Formula, Space group, Theory, Result
HfTiMo14, "Cmmm, no. 65", r²SCAN, resistivity times mean free path along worst axis 10.9 ×10⁻¹⁶ Ω m²
Ba3Pd2As4, "C2/m, no. 12", r2SCAN+rVV10, resistivity times mean free path along worst axis 104 ×10⁻¹⁶ Ω m²
LiBa2AlGe2, "Ibam, no. 72", r²SCAN, resistivity times mean free path along worst axis 456 ×10⁻¹⁶ Ω m²
AgHf4S8, "R-3m, no. 166", r²SCAN, resistivity times mean free path along worst axis 254 ×10⁻¹⁶ Ω m²
Ti8Al4CO3, "P-3m1, no. 164", r²SCAN, resistivity times mean free path along worst axis 82.6 ×10⁻¹⁶ Ω m²
Ti2FeIr2CuAl2, P-4m2, r²SCAN, resistivity times mean free path along worst axis 17.0 ×10⁻¹⁶ Ω m²
Cu2PtSe4, "Imma, no. 74", r²SCAN, resistivity times mean free path along worst axis 37.4 ×10⁻¹⁶ Ω m²
NbAu4Zn, "P4/mmm, no. 123", r²SCAN, resistivity times mean free path along worst axis 14.9 ×10⁻¹⁶ Ω m²
Ta2IrPd6, C2/m, r²SCAN, resistivity times mean free path along worst axis 21.1 ×10⁻¹⁶ Ω m²
AgGa2Al3, "C2/m, no. 12", r²SCAN, resistivity times mean free path along worst axis 8.93 ×10⁻¹⁶ Ω m²
VCo3In2, "P4/mmm, no. 123", r²SCAN, resistivity times mean free path along worst axis 94.6 ×10⁻¹⁶ Ω m²; spin polarisation of current -19 %
MnPd14Zn, "Amm2, no. 38", r²SCAN, resistivity times mean free path along worst axis 16.7 ×10⁻¹⁶ Ω m²; spin polarisation of current 19 %